Calculated properties

formula & space group & system & theory & remark & solution energy of Cr relative to bulk Cr and bulk Al [eV] \\
\hline
Ni$_{2}$Al$_{3}$ & P$\bar{3}$m1, trigonal & Cr incorporated on the Al sublattice, lowest-energy inequivalent site & RPBE on r2SCAN geometries & not checked against measurements & 1.86 \\